Calculated properties

crystal & symmetry & case & functional & remark & result \\
\hline
Zr3Pt2AuAl3 & P-62m & - & DFT (PBEsol) & without LO-TO splitting & highest-frequency Γ mode without LO–TO splitting 332 cm-1 \\
Cu2STe & I-42d & (110) surface, 3.9 Å film & r2SCAN meta-GGA & - & average nearest-neighbor distance 2.243 Å; slab thickness between the outermost nuclei 2.579 Å; minimum distance between any two atoms 2.163 Å \\
Mg4In4Sn & I4/mmm & neutral Sn self-interstitial, cell size N_atoms = 27 & r²SCAN+rVV10 & - & N(E) within ~0.4 eV of E_F 0.365 states/eV per atom \\
NaHF2 & Pnnm & Na-site Cd, 1 of 8 replaced & DFT (PBEsol) & - & substitution energy 3.98 eV \\
Zr2TiMo3N6 & P312 & neutral Zr vacancy (site 1 of 2), 36-atom supercell, referenced to the pure elements & r2SCAN meta-GGA & - & formation enthalpy 2.82 eV \\
La3Rh2PtSn3 & P31m & neutral Sn vacancy, 27-atom supercell, referenced to the pure elements & AM05 & doubtful: it includes the strain energy of another functional's geometry & formation enthalpy 2.53 eV \\
ordered In0.75Al0.25P0.5As0.5 & P3m1 & neutral Al self-interstitial, cell size N_atoms = 32 & r2SCAN meta-GGA & doubtful: the moment doesn't fit the electron count, so bands are partly filled on this k-mesh & total magnetization of the cell 0.561 μB; largest single-site spin moment (m_max) 0.054 μB \\
Ba2CaTaO6 & C2/m & (010) surface, 5.9 Å film & r2SCAN meta-GGA & doubtful: it includes the strain energy of another functional's geometry & γ_surf 1.08 J/m2 \\
TaV5W6 & Immm & - & SevenNet-l3i5 (machine-learned potential) & without LO-TO splitting & highest-frequency Γ mode without LO–TO splitting 260 cm-1 \\
LaPt2Zn4(001) & P42/mnm & slab thickness = 10.5 Å & DFT (PBEsol) & - & γ_surf 1.39 J/m2 \\
InSnTe & - & Sn-site Ga in a sheet, 1 of 8 replaced & DFT (PBEsol) & doubtful: the moment doesn't fit the electron count, so bands are partly filled on this k-mesh & total magnetization of the cell 0.556 μB; largest single-site spin moment (m_max) 0.050 μB \\
ordered LiSn0.5Ge0.5S2 & Cm & Sn-site Bi, 1 of 4 replaced & HSE06 hybrid DFT & - & calculated maximum gap around the Fermi energy 1.406 eV; calculated gap between the highest occupied and lowest unoccupied levels 0.000 eV \\
Hf3O(11-20) & P6322 & slab thickness = 11.0 Å & r2SCAN meta-GGA & - & work function 3.44 eV \\
Mo2PtC & P-3m1 & - & DFT (PBEsol) & - & incompressibility 293 GPa \\
HfCu2(11-20) & P6/mmm & slab thickness = 6.3 Å & r²SCAN+rVV10 & - & γ_surf 2.43 J/m2 \\
ordered Cd0.4Zn0.6S(100) & C2 & slab thickness = 8.8 Å & HSE06 hybrid DFT & - & ionization potential (IP) 6.24 eV \\